In3AlPAs3 (Pm) / r2SCAN / unit cell dimension a 7.272 angstrom / lattice parameter b 4.208 angstrom / unit-cell parameter c 7.290 angstrom
FeRhCo2 intermetallic (I-4m2), (1 0 0)-oriented surface, slab thickness = 3.6 Å / HSE06 / DOS within ~0.2 eV of E_F 0.337 states/eV per atom / spin polarization around the Fermi energy -33.44 % / largest atomic spin magnetic moment 3.473 Bohr magnetons
PtAg2Cu3 intermetallic (Cm), Au_Pt, sublattice concentration 1/9 / BEEF-vdW (remark: doubtful: it includes the strain energy of another functional's geometry) / energy of substitution 0.36 eV
Mg3CdSe4 (P-43m), Cu substituting for Cd, 1 in 8 / PBEsol / cell spin magnetic moment 1 Bohr magnetons / largest atomic spin magnetic moment 0.328 Bohr magnetons